crystal & space group & case & method & result \\
\hline
Al$_{5}$Ag$_{7}$Y & C2, No. 5 & Ag$_\text{Al}^{0}$ (site 2 of 3), 26-atom cell & MS0 & electronic density of states near the Fermi level (within about 0.4 eV) 0.315 states/eV per atom \\
SbAsTe$_{3}$ & Pnma, No. 62 & atomically thin sheet, 1 layer & r²SCAN+D3(BJ) & E$_{vac}$ − E$_{VBM}$ 4.98 eV \\
HfCs$_{2}$Cl$_{4}$Br$_{2}$ & C2/m, No. 12 & - & hybrid DFT (HSE06) & volume 35.1 Å³/atom \\
SnZn$_{6}$Ag$_{6}$ & C2/m, No. 12 & B$_\text{i}^{0}$, 26-atom cell & DFT (r2SCAN) & electronic density of states near the Fermi level (within about 0.4 eV) 0.240 states/eV per atom \\
VTaMgO$_{6}$ & Cm, No. 8 & - & PET-OMAD-S (machine-learned potential) & volume 11.6 Å³/atom \\
Ta2WTiC4 & I-4m2 & (100) surface, 11.0 Å film & DFT (r2SCAN) & surface energy per unit area 1.56 J m⁻² \\
(1 1 0)-oriented Rh$_{2}$MnTi surface & P4/mmm, No. 123 & 6.5 Å film & PBEsol+SOC & net magnetic moment μ 1.03 μB/atom \\
Y2Pt3AlSi4 & P-4m2 & neutral N interstitial, 30-atom cell & r²SCAN-L & electronic density of states near the Fermi level (within about 0.4 eV) 0.311 states/eV per atom \\
Ru2Co3Ni2 & Cm & (010) surface, 7.1 Å film & DFT (PBEsol) & electronic density of states near the Fermi level (within about 0.2 eV) 1.573 states/eV per atom; spin polarization near E$_{F}$ -16.42 %; highest spin moment of any atom 1.645 μ_B \\
(1 0 1)-oriented RhMo$_{2}$V$_{3}$ surface & P4/mmm, No. 123 & 5.7 Å film & hybrid DFT (HSE06) & work function φ 3.69 eV \\
Al$_{2}$Mo$_{5}$Ti & P$\bar{4}$m2, No. 115 & - & N12 & electronic density of states near the Fermi level (within about 0.4 eV) 0.670 states/eV per atom \\
SrGa2Al & Pnma & (110) surface, 9.1 Å film & r²SCAN+D3(BJ) & surface energy per unit area 1.11 J m⁻² \\